First-principles data

| Compound | Space group | Method | Result |
|---|---|---|---|
| Na3BiO4 | I4/mmm | DD-r2SCANH | onset of strong absorption (10 per μm) 3.343 eV; reflectance at 589 nm 12.30 %; refractive index at 589 nm 2.080; extinction coefficient at 589 nm 0.000; refractive index at 193 nm 2.462; extinction coefficient at 193 nm 1.056 |
| Mg2GaAlIn2O8 | Cm | HSE06 hybrid DFT | onset of strong absorption (10 per μm) 5.385 eV; reflectance at 589 nm 7.896 %; refractive index at 589 nm 1.782; extinction coefficient at 589 nm 0.000; refractive index at 193 nm 1.963; extinction coefficient at 193 nm 0.287 |
| Rh4BiP3S4 | R3 | HSE06 hybrid DFT | onset of strong absorption (10 per μm) 2.138 eV; reflectance at 589 nm 43.21 %; refractive index at 589 nm 4.804; extinction coefficient at 589 nm 0.386; refractive index at 193 nm 2.098; extinction coefficient at 193 nm 2.091 |
| AuAgF6 | R-3 | HLE17 | onset of strong absorption (10 per μm) 0.604 eV; reflectance at 589 nm 46.05 %; refractive index at 589 nm 1.114; extinction coefficient at 589 nm 1.947; refractive index at 193 nm 0.653; extinction coefficient at 193 nm 0.037 |
| MoSiGe | P3212 | rSCAN | onset of strong absorption (10 per μm) 1.099 eV; reflectance at 589 nm 52.92 %; refractive index at 193 nm 2.299; extinction coefficient at 193 nm 3.630 |
| Os2SiGe | P21 | r2SCAN meta-GGA | onset of strong absorption (10 per μm) 1.145 eV; reflectance at 589 nm 46.42 %; refractive index at 589 nm 4.591; refractive index at 193 nm 3.301; extinction coefficient at 193 nm 2.419 |
| MgGeP2 (magnesium germanium phosphide) | Fdd2 | mBJ | onset of strong absorption (10 per μm) 2.923 eV; reflectance at 589 nm 25.69 %; refractive index at 589 nm 3.056; extinction coefficient at 589 nm 0.000; refractive index at 193 nm 1.870; extinction coefficient at 193 nm 2.340 |
| Ba3PdO4 | I4/mmm | DFT-LDA | onset of strong absorption (10 per μm) 3.128 eV; reflectance at 589 nm 21.43 %; refractive index at 589 nm 2.724; extinction coefficient at 589 nm 0.010; refractive index at 193 nm 1.925; extinction coefficient at 193 nm 1.175 |
| Cs2RbNa15As6 | P31m | HSE06 hybrid DFT | onset of strong absorption (10 per μm) 1.836 eV; reflectance at 589 nm 28.47 %; refractive index at 589 nm 3.089; extinction coefficient at 589 nm 0.744; refractive index at 193 nm 0.819; extinction coefficient at 193 nm 1.392 |
| tetragonal silicon disulfide | I-42d | OFR2 | onset of strong absorption (10 per μm) 3.966 eV; reflectance at 589 nm 19.05 %; refractive index at 589 nm 2.549; extinction coefficient at 589 nm 0.000; refractive index at 193 nm 2.398; extinction coefficient at 193 nm 1.950 |
| HfZrTi2S8 | P2/m | HSE06+D3(BJ) | onset of strong absorption (10 per μm) 1.853 eV; reflectance at 589 nm 37.76 %; refractive index at 589 nm 3.971; extinction coefficient at 589 nm 0.900; refractive index at 193 nm 2.019; extinction coefficient at 193 nm 1.716 |
| Ba2SnSiS6 | C2 | r2SCAN meta-GGA | onset of strong absorption (10 per μm) 3.361 eV; reflectance at 589 nm 17.57 %; refractive index at 589 nm 2.443; extinction coefficient at 589 nm 0.000; refractive index at 193 nm 2.487; extinction coefficient at 193 nm 1.542 |
| InAl2Ga2Sb5 | Imm2 | r2SCAN+D4 | onset of strong absorption (10 per μm) 1.812 eV; reflectance at 589 nm 43.10 %; refractive index at 589 nm 4.412; extinction coefficient at 589 nm 1.313; refractive index at 193 nm 0.806; extinction coefficient at 193 nm 2.269 |
| Ca2Pb4Te2Se3S | Pmmm | HSE06 hybrid DFT | onset of strong absorption (10 per μm) 2.058 eV; reflectance at 589 nm 38.20 %; refractive index at 589 nm 4.164; extinction coefficient at 589 nm 0.535; refractive index at 193 nm 1.371; extinction coefficient at 193 nm 2.081 |
| LiCu3TiTe4 | P-43m | PBEsol0 | onset of strong absorption (10 per μm) 2.993 eV; reflectance at 589 nm 24.91 %; refractive index at 589 nm 2.993; extinction coefficient at 589 nm 0.000; refractive index at 193 nm 1.874; extinction coefficient at 193 nm 1.940 |
| BaSrIn4O8 | Pm | evGW0@PBEsol | onset of strong absorption (10 per μm) 4.545 eV; reflectance at 589 nm 10.00 %; refractive index at 589 nm 1.925; extinction coefficient at 589 nm 0.000; refractive index at 193 nm 2.251; extinction coefficient at 193 nm 0.511 |
| SrGa2S4 (strontium thiogallate) | I422 | HSE06 hybrid DFT | onset of strong absorption (10 per μm) 4.728 eV; reflectance at 589 nm 14.96 %; refractive index at 589 nm 2.262; extinction coefficient at 589 nm 0.000; refractive index at 193 nm 3.043; extinction coefficient at 193 nm 1.258 |
| B4AsP3 | P-43m | QSGW | onset of strong absorption (10 per μm) 4.258 eV; reflectance at 589 nm 25.11 %; refractive index at 589 nm 3.009; extinction coefficient at 589 nm 0.004; refractive index at 193 nm 5.075; extinction coefficient at 193 nm 1.926 |
| BaMoO4 (barium molybdate) | C2/c | DFT (PBEsol) | onset of strong absorption (10 per μm) 4.236 eV; reflectance at 589 nm 14.43 %; refractive index at 589 nm 2.225; extinction coefficient at 589 nm 0.000; refractive index at 193 nm 2.348; extinction coefficient at 193 nm 0.753 |
| Mg2AgGaSe4 | I-42m | DFT (PBEsol) | onset of strong absorption (10 per μm) 2.474 eV; reflectance at 589 nm 24.94 %; refractive index at 589 nm 2.976; extinction coefficient at 589 nm 0.222; refractive index at 193 nm 2.325; extinction coefficient at 193 nm 2.046 |
| perovskite lanthanum lutetium oxide | - | r2SCAN meta-GGA | onset of strong absorption (10 per μm) 5.126 eV; reflectance at 589 nm 13.20 %; refractive index at 589 nm 2.141; extinction coefficient at 589 nm 0.000; refractive index at 193 nm 2.521; extinction coefficient at 193 nm 0.711 |
| CuAgN2C2O2 | P-1 | rev-vdW-DF2 | onset of strong absorption (10 per μm) 2.647 eV; reflectance at 589 nm 21.13 %; refractive index at 589 nm 2.700; extinction coefficient at 589 nm 0.054; refractive index at 193 nm 1.282; extinction coefficient at 193 nm 1.067 |
| Lu2SnGeO7 | Imma | HSE06 hybrid DFT | onset of strong absorption (10 per μm) 6.207 eV; reflectance at 589 nm 10.49 %; refractive index at 589 nm 1.958; extinction coefficient at 589 nm 0.000; refractive index at 193 nm 2.410; extinction coefficient at 193 nm 0.205 |
| CaH4O2BrCl | Cm | MN15-L | onset of strong absorption (10 per μm) 5.696 eV; reflectance at 589 nm 5.503 %; refractive index at 589 nm 1.613; extinction coefficient at 589 nm 0.000; refractive index at 193 nm 1.976; extinction coefficient at 193 nm 0.294 |